Calculated properties

monoclinic Cd1 Mg1 Te4 Zn2 (Pm, #6); HSE06; ΔEf -0.71 eV atom⁻¹